Crystal, Space group, Functional, Remark, Density of states within about 0.2 eV of the Fermi level [states/eV per atom]
In6GaSn2, C2/m, BEEF-vdW, doubtful, 0.414